crystal	symmetry	functional	result
Cs3CdCl5	I4/mcm	r2SCAN+rVV10	E_form -2.05 eV per atom
ZnNi2Y2	Immm, #71	r²SCAN	ρλ figure of merit along the worst transport axis 24.4 ×10⁻¹⁶ Ω m²